TiSnS3Se (P3m1), V substituting for Ti, 1 in 4 by PBE (remark: doubtful: it includes the strain energy of another functional's geometry) -> substitution energy 1.62 eV
MgSn5O6 (Pmm2, No. 25), atomically thin sheet, 1 layer thick by r²SCAN+D3(BJ) -> cleavage energy 0.42 J/m2
WC-type TaC (P-6m2) by PBEsol -> lattice constant a 3.023 Å, lattice constant c 2.860 Å, density 14.16 g/cm³, mean distance to the nearest neighbour 2.256 Å, shortest distance between two atoms 2.256 Å; vs measured: TaC (fcc, Fm-3m): density 14.5 g/cm³
carbon, B_C defect in a sheet, B doping level: 12.5% by PW91 -> work function 5.57 eV